Computed values

amorphous In-Ga-Zn oxide (In:Ga:Zn = 1:1:2), O atom (neighbours Ga at 1.85 Å (which has 4 O), Zn at 1.89 Å (4 O), In at 2.10 Å (4 O); 3.13 Å from the defect) at an O vacancy (charge +1; the missing O was bonded to 1 In, 1 Ga and 1 Zn; nearest metals Ga at 1.6 Å, In at 2.0 Å, Zn at 2.4 Å, Zn at 3.2 Å and Zn at 3.3 Å) by HSE06 on r2SCAN geometries (remark: not checked against measurements; a learned potential made the glass; this form is never the stable one in HSE06) => one-third of the trace of the ¹⁷O hyperfine tensor -42.0 MHz, smallest-magnitude principal value of the ¹⁷O hyperfine tensor -32.8 MHz, ¹⁷O hyperfine tensor eigenvalue of second-largest magnitude -33.1 MHz, largest-magnitude principal component of the oxygen-17 hyperfine interaction -60.0 MHz
clean Ru(0001) surface, HfCl4 adsorbed on a full inhibitor layer of pyridine (bound by pyridine → pyridine*; 2.5 per nm²), 1.57 nm² supercell, gas pressure 10 Pa by transition-state theory on optB88-vdW//r2SCAN+rVV10 (remark: not checked against measurements; the inhibitors move aside, over an unknown barrier; with estimated vibrations) => log10 of the equilibrium site occupancy (fraction of sites) by the intact molecule at 250 °C, neglecting reactions -2.9
amorphous InGaZnO4 cooled from the melt at 3 K/ps, Ga atom (neighbours O at 1.78, 1.80 and 1.81 Å; nearest metal Ga at 2.58 Å; 1.83 Å from the defect) at an O vacancy (charge +1; the missing O was bonded to 3 Ga; nearest metals Ga at 1.8 Å, Ga at 2.0 Å, Ga at 2.4 Å, Ga at 2.8 Å and Zn at 3.4 Å) by LAK on r2SCAN geometries (remark: not checked against measurements; a learned potential made the glass; the isotropic part lacks core polarization; this form is never the stable one in HSE06) => A_iso(⁶⁹Ga) 119 MHz, principal ⁶⁹Ga hyperfine coupling constant of smallest magnitude 64.0 MHz, gallium-69 principal hyperfine parameter A of intermediate magnitude 74.0 MHz, principal ⁶⁹Ga HFCC (largest in magnitude) 219 MHz
a-SiO2 (4.1 OH/nm²), reaction O-H* + InCp → O-In* + CpH (InCp = (cyclopentadienyl)indium), 1.45 nm² supercell, gas pressure 10 Pa by transition-state theory on ωB97M-V//r2SCAN+rVV10 (remark: r2SCAN+rVV10 missed its lab check on sticking probabilities; one patch of a glass that a learned potential made; the adsorbed and transition states count from slightly different forms of the surface; the slab has a lower form) => lg(r_net / s⁻¹) per site, competing pathways excluded, T = 150 °C -0.2, lg(r_net / s⁻¹) per site, competing pathways excluded, T = 250 °C 0.0, lg(r_net / s⁻¹) per site, competing pathways excluded, T = 350 °C 0.2, lg(r_net / s⁻¹) per site, competing pathways excluded, T = 450 °C 0.3
amorphous InGaZnO_x (In/Ga/Zn molar ratio 2/1/1), Ga atom (bonded to 4 O; 2.40 Å from the defect) at an O vacancy holding two H (charge +2; as one H on metal and a hydroxyl; the missing O was bonded to 2 Ga and 1 Zn; nearest metals Ga at 1.8 Å, Ga at 1.9 Å, Zn at 2.1 Å, Ga at 2.5 Å and Ga at 3.7 Å) by r2SCAN meta-GGA (remark: not checked against measurements; a learned potential made the glass; without the cell's charged background, about 0.2 eV higher per unit of positive charge; with the core hole its sign may differ) => initial-state ΔBE(Ga 1s) vs. the Ga mean in the defect-free film 0.47 eV, initial-state contribution to the Ga 1s binding energy shift, referenced to the same atom with no defect present 0.44 eV
bare C54-TiSi2(001) slab, tetrakis(dimethylamido)hafnium adsorbed on a full inhibitor layer of (dimethylamino)trimethylsilane (bound by SiMe3(NMe2) → SiC3H9* + C2H6N*; 1.3 per nm²), cell footprint 1.57 nm² by rev-vdW-DF2//r2SCAN+rVV10 (remark: not checked against measurements; the slab has a lower form) => molecular adsorption energy, E(surface + molecule) − E(surface) − E(molecule) -0.63 eV
aluminum nitride, substitutional Si impurity at the Al site, M_tot = 1 μ_B at q = 0, M_tot = 0 μ_B at q = -1 by HISS (remark: one charge is never the lowest (negative U); such values missed their lab check) => lattice relaxation energy in charge state 0, starting from the relaxed structure of charge state -1 2.06 eV, S_HR in charge state 0, from the geometry of charge state -1 35, 1D effective phonon energy ħΩ, charge 0, 0/-1 CCD 55 meV, lattice relaxation energy in charge state -1, starting from the relaxed structure of charge state 0 1.55 eV, S_HR in charge state -1, from the geometry of charge state 0 30, 1D effective phonon energy ħΩ, charge -1, 0/-1 CCD 47 meV
hydrogen-passivated Si(100)-2×1 surface with a single H on every dimer atom, O atom (in C5H6F3O2; bonded to C, and to Si of the surface; accepting an H bond from O) of reacted trifluoroacetylacetone (enol) (turned into C5H6F3O2 (with H from the slab, on Si)), θ = 0.85 nm⁻² by r2SCAN ΔSCF on r2SCAN+rVV10 geometries (remark: not checked against measurements; other products may be lower) => core-level O 1s binding-energy shift (relative to O bonded to H and C in gaseous Htfac) -2.74 eV, initial-state part of the O 1s shift (relative to O bonded to H and C in gaseous Htfac) -0.62 eV, final-state (screening) part of the O 1s shift (relative to O bonded to H and C in gaseous Htfac) -2.12 eV